GGA-PBEsol predicts that Au5Ge (P-1, No. 2) has a density of states N(E) averaged over approximately EF ± 0.4 eV of 0.335 states/eV per atom.
MS-B86bl predicts that lanthanum zinc titanate (La2ZnTiO6) (R-3, No. 148) has a formation enthalpy of -2.89 eV per atom.